Simulation summary

When the initial uptake of MoOF4 with no inhibitor on H-passivated Si(100)-2×1 surface (one H per dimer atom) relative to amorphous SiO2 with 4.1 OH groups per nm² (precursor at 10 Pa) is calculated with transition-state theory on HSE06-D3(BJ)//r2SCAN+rVV10 (no better than guessing on published processes) (remark: r2SCAN+rVV10 missed its lab check on sticking probabilities; first steps on ideal surfaces, not a film's selectivity; one patch of a glass that a learned potential made; the limits are for a further step that takes 1 s or no time; the slab has a lower form; this approach missed its lab check on selectivity; uptake on H-terminated Si is rough), the lower bound on log10 of the uptake rate on hydrogen-terminated silicon relative to SiO2 at 250 °C is -11.0, the lower bound on log10 of the uptake rate on hydrogen-terminated silicon relative to SiO2 at 400 °C is -8.4, the lower bound on log10 of the uptake rate on hydrogen-terminated silicon relative to SiO2 at 550 °C is -6.6, the upper limit on the base-10 logarithm of the ratio of precursor uptake rates on hydrogen-passivated silicon versus SiO2 at 250 °C is -9.0, the upper limit on the base-10 logarithm of the ratio of precursor uptake rates on hydrogen-passivated silicon versus SiO2 at 400 °C is -7.0 and the upper limit on the base-10 logarithm of the ratio of precursor uptake rates on hydrogen-passivated silicon versus SiO2 at 550 °C is -5.5.